Computed values

compound	space group	functional	remark	result
tetragonal Pb₄SSe₃	#123	SevenNet-l3i5 (machine-learned potential)	-	mean atomic volume 29 Å³/atom
monoclinic Au₃Pd₂Pt₂Rh	#10	DFT-PBE	doubtful: the k-mesh, or the interpolation on it, may be too coarse	spin polarization near the Fermi level -8.33 %; largest atomic spin magnetic moment 0.510 Bohr magnetons